| compound | space group | system | method | remark | result |
|---|---|---|---|---|---|
| DyOBr | P4/nmm | face: (0 0 1) | r2SCAN | - | Wulff area fraction of the main facet family 92 %; particle flatness (Wulff model) 22.90; elongation of the Wulff shape 1; sphericity of the Wulff shape 0.28; contribution of {001} to the surface area of the equilibrium crystal shape (ECS) 92 % |
| Li2Cu3F8 | P4332 | - | r2SCAN+U | - | volume per atom 11.8 Å^3/atom |
| Sb(N3)3 | P-1 | - | r2SCAN+rVV10 | - | heat of formation 0.56 eV atom⁻¹ |
| NaGaSe2 | I-42d | - | r2SCAN+rVV10 | - | density 4.04 g/cm³; formation energy with respect to competing phases 9 meV atom⁻¹; cohesive energy (E_coh) 3.39 eV atom⁻¹ |
| Sr3Ir2O9 | R-3 | - | r2SCAN | - | max. atomic moment 0.94 μ_B; magnetisation μ_0M 0.00 T; energy of the lowest non-ferromagnetic order relative to the ferromagnetic state -82.7 meV per magnetic atom |
| GeNb6O16 | Cc | - | r2SCAN | - | density 5.19 g/cm³; formation energy with respect to competing phases 8 meV atom⁻¹; cohesive energy (E_coh) 6.57 eV atom⁻¹ |
| AlCrO3 | R32 | - | r2SCAN | - | bulk modulus B 246 GPa |
| Co4Zn3Ga7 | P63/mmc | - | r2SCAN+rVV10 | the magnetic order is undecided | max. atomic moment 0.65 μ_B; magnetisation μ_0M 0.00 T; absolute value of the spin polarization at E_F 0.00 %; energy of the lowest non-ferromagnetic order relative to the ferromagnetic state -1 meV per magnetic atom |